* amorphous In-Zn oxide (In:Zn = 1:1), O atom (bonded to 3 In; to 3 In and 1 Zn without the defect; 2.91 Å from the defect) at interstitial H (charge +1; as a hydroxyl; nearest metals In at 2.6 Å, In at 2.6 Å, In at 2.7 Å, In at 2.8 Å and In at 2.8 Å): DFT-r2SCAN (remark: such values missed their lab check; a learned potential made the glass; includes a lasting rearrangement of the glass) ¹⁷O quadrupolar coupling constant C_Q 5.08 MHz, quadrupolar asymmetry 0.47
* amorphous In-Ga-Zn oxide (In:Ga:Zn = 1:1:4), O atom (neighbours Zn at 1.91 Å (which has 4 O), Zn at 1.98 Å (4 O), Zn at 1.99 Å (4 O); 3.39 Å from the defect) at an O vacancy holding one H (charge -1; as H on metal; the missing O was bonded to 1 In and 2 Zn; nearest metals Zn at 1.9 Å, Zn at 1.9 Å, In at 2.5 Å, Zn at 3.0 Å and Ga at 3.1 Å): LAK on r2SCAN geometries (remark: such values missed their lab check; a learned potential made the glass; metals trap two of the electrons, and in HSE06 such forms are almost never as stable as charge +1; includes a lasting rearrangement of the glass) ¹⁷O quadrupolar coupling constant C_Q 3.61 MHz, quadrupolar asymmetry 0.50
* amorphous InGaO_x (In/Ga = 1/2), O atom (bonded to 3 Ga; 2.74 Å from the defect) at an O vacancy (charge 0; the missing O was bonded to 2 In and 2 Ga; nearest metals Ga at 1.5 Å, In at 1.9 Å, In at 2.3 Å, Ga at 2.5 Å and Ga at 3.4 Å): DFT-r2SCAN (remark: such values missed their lab check; a learned potential made the glass) ¹⁷O quadrupolar coupling constant C_Q 4.69 MHz, quadrupolar asymmetry 0.39
* amorphous 3:1:1 indium-gallium-zinc oxide, O atom (bonded to 3 In and 1 Zn; 2.66 Å from the defect) at interstitial H (charge -1; as a hydroxyl; nearest metals In at 2.4 Å, In at 2.5 Å, In at 2.9 Å, Ga at 2.9 Å and Ga at 3.3 Å): LAK on r2SCAN geometries (remark: such values missed their lab check; a learned potential made the glass; metals trap two of the electrons, and in HSE06 such forms are almost never as stable as charge +1) ¹⁷O quadrupolar coupling constant C_Q 3.13 MHz
* a-InGaZnO4 (low density, 5.24 g/cc), O atom (bonded to 2 In, 1 Ga and 1 Zn; 3.26 Å from the defect) at an O vacancy (charge 0; the missing O was bonded to 1 In, 1 Ga and 1 Zn; nearest metals Ga at 1.5 Å, In at 1.9 Å, Zn at 3.0 Å, Zn at 3.4 Å and Zn at 3.7 Å): DFT-r2SCAN (remark: such values missed their lab check; a learned potential made the glass) ¹⁷O quadrupolar coupling constant C_Q 2.88 MHz, quadrupolar asymmetry 0.27
* am-In2O3, O atom (bonded to 4 In at 2.09 to 2.32 Å) (the higher in coupling of 2 such), melt-quench model no. 2, without defects: LAK on r2SCAN geometries (remark: such values missed their lab check; a learned potential made the glass) ¹⁷O quadrupolar coupling constant C_Q -1.90 MHz
* amorphous InGaO_x (In/Ga = 1/1), O atom (bonded to 3 In and 1 Ga; 3.36 Å from the defect) at interstitial H (charge +1; as a hydroxyl; nearest metals In at 2.6 Å, In at 2.7 Å, In at 2.7 Å, In at 3.0 Å and Ga at 3.0 Å): DFT-r2SCAN (remark: such values missed their lab check; a learned potential made the glass; includes a lasting rearrangement of the glass) ¹⁷O quadrupolar coupling constant C_Q 3.30 MHz, quadrupolar asymmetry 0.43
* amorphous 1:3:2 indium-gallium-zinc oxide, O atom (bonded to 3 Ga at 1.82 to 2.03 Å), melt-quench model no. 7, without defects: LAK on r2SCAN geometries (remark: such values missed their lab check; a learned potential made the glass) ¹⁷O quadrupolar coupling constant C_Q 5.16 MHz
* amorphous 10:1:1 indium-gallium-zinc oxide, O atom (bonded to 3 In; 2.84 Å from the defect) at an O vacancy holding two H (charge 0; as two H on metals; the missing O was bonded to 3 In and 1 Zn; nearest metals In at 2.1 Å, In at 2.2 Å, Zn at 2.3 Å, In at 3.1 Å and In at 3.2 Å): DFT-r2SCAN (remark: such values missed their lab check; a learned potential made the glass) ¹⁷O quadrupolar coupling constant C_Q 4.75 MHz, quadrupolar asymmetry 0.34
* amorphous In-Ga-Zn oxide (In:Ga:Zn = 1:3:6), O atom (bonded to 1 Ga and 2 Zn at 1.79 to 1.93 Å), defect-free, quenched sample 4: HSE06 on r2SCAN geometries (remark: such values missed their lab check; a learned potential made the glass; the sign means little, as η is near 1) ¹⁷O quadrupolar coupling constant C_Q -4.76 MHz
* amorphous 4:1:1 indium-gallium-zinc oxide, O atom (bonded to 1 In, 1 Ga and 2 Zn at 1.89 to 2.24 Å), melt-quench model no. 4, without defects: r2SCAN with semicore states (remark: such values missed their lab check; a learned potential made the glass; the sign means little, as η is near 1) ¹⁷O quadrupolar coupling constant C_Q -2.02 MHz
* amorphous 2:1:1 indium-gallium-zinc oxide, O atom (bonded to 2 In, 1 Ga and 1 Zn; 3.11 Å from the defect) at an O vacancy (charge +2; the missing O was bonded to 3 In and 1 Zn; nearest metals In at 2.1 Å, In at 2.4 Å, Zn at 2.5 Å, In at 2.8 Å and Zn at 3.1 Å): LAK on r2SCAN geometries (remark: such values missed their lab check; a learned potential made the glass; includes a lasting rearrangement of the glass; the sign means little, as η is near 1) ¹⁷O quadrupolar coupling constant C_Q -1.94 MHz
* amorphous In-Zn oxide (In:Zn = 5:1), O atom (bonded to 4 In; 2.89 Å from the defect) at an O vacancy holding two H (charge 0; as two H on metals; the missing O was bonded to 4 In and 1 Zn; nearest metals Zn at 1.7 Å, In at 2.4 Å, In at 2.6 Å, In at 2.7 Å and In at 2.7 Å): HSE06 on r2SCAN geometries (remark: such values missed their lab check; a learned potential made the glass) ¹⁷O quadrupolar coupling constant C_Q 1.87 MHz
* am-Ga2O3, O atom (bonded to 3 Ga; 2.93 Å from the defect) at interstitial H (charge +1; as a hydroxyl; nearest metals Ga at 2.4 Å, Ga at 2.5 Å, Ga at 2.7 Å, Ga at 3.1 Å and Ga at 3.3 Å): DFT-r2SCAN (remark: such values missed their lab check; a learned potential made the glass; includes a lasting rearrangement of the glass) ¹⁷O quadrupolar coupling constant C_Q 5.90 MHz, quadrupolar asymmetry 0.76
* amorphous InZnO_x (In/Zn = 1/3), O atom (bonded to 4 Zn; 3.68 Å from the defect) at interstitial H (charge -1; as a hydroxyl; nearest metals Zn at 2.4 Å, Zn at 2.5 Å, Zn at 2.6 Å, Zn at 2.6 Å and Zn at 2.7 Å): DFT-r2SCAN (remark: such values missed their lab check; a learned potential made the glass; it may ionize in a larger cell; metals trap two of the electrons, and in HSE06 such forms are almost never as stable as charge +1) ¹⁷O quadrupolar coupling constant C_Q 3.39 MHz, quadrupolar asymmetry 0.23
* amorphous In-Ga oxide (In:Ga = 1:5), O atom (bonded to 3 Ga at 1.81 to 1.98 Å) (the higher in coupling of 2 such), defect-free, quenched sample 2: DFT-r2SCAN (remark: such values missed their lab check; a learned potential made the glass) ¹⁷O quadrupolar coupling constant C_Q 3.64 MHz, quadrupolar asymmetry 0.70